| Formula | Symmetry | Case | Method | Surface energy per unit area [J m⁻²] |
|---|---|---|---|---|
| CoCu | C2/m | (100) surface, 16.5 Å film | EAM (force field) | 1.7 |